Compound, Functional, E_step − E_terrace (adatom at the lower step edge) [eV]
a single Zn adatom at a close-packed step of Al(100), RPBE, -0.102